transition-state theory on HSE06-D3(BJ)//r2SCAN+rVV10 (no better than guessing on published processes) predicts that the initial uptake of GeH4 with no inhibitor on Si(100) (bare, buckled dimers, p(2×2)) vs. Al₂O₃ (amorphous, 7.2 OH nm⁻²) (precursor at 10 Pa) (remark: r2SCAN+rVV10 missed its lab check on sticking probabilities; first steps on ideal surfaces, not a film's selectivity; one patch of a glass that a learned potential made; the limits are for a further step that takes 1 s or no time; the slab has a lower form; this approach missed its lab check on selectivity; uptake on Al2O3 is rough; uptake on bare Si may be too low) has a lower bound on log10 of the ratio of the uptake rate on bare Si to that on Al₂O₃ at 400 °C of 7.6, a lower bound on log10 of the ratio of the uptake rate on bare Si to that on Al₂O₃ at 500 °C of 6.5, a lower bound on log10 of the ratio of the uptake rate on bare Si to that on Al₂O₃ at 600 °C of 5.3, an upper bound on log10 of the ratio of the uptake rate on bare Si to that on Al₂O₃ at 400 °C of 11.4, an upper bound on log10 of the ratio of the uptake rate on bare Si to that on Al₂O₃ at 500 °C of 10.1 and an upper bound on log10 of the ratio of the uptake rate on bare Si to that on Al₂O₃ at 600 °C of 8.7.